First-principles data

According to DFT-PBE, Ba2SrTi3O9 (space group P4mm) has a lattice constant a of 3.966 Å and a lattice constant c of 12.39 Å.
At the DFT-PBE level, In2Al3P4As (space group Imm2, No. 44) shows a calculated smallest direct gap of 1.538 eV.